Computed values

| formula | symmetry | system | method | calculated E_gap [eV] |
|---|---|---|---|---|
| La2O2Se | #164 | (0001) biaxial strain, ε = -1% | HSE06@PBE | 3.6 |
| CaCO3 | #62 | - | HSE06@PBE | 7.0 |